DFT results

formula & system & method & shortest Fe-O distance, centre to ligand [Å] & upper end of the range of central Fe to ligand O distances [Å] & q(Fe) of the central atom, IAO [e] & net Bader charge on the Fe center [e] \\
\hline
gaseous Fe(mmp)2 & mmp: 1-methoxy-2-methyl-2-propoxo & PBE0-D3(BJ) & 1.854 & 2.197 & 1.27 & 1.37 \\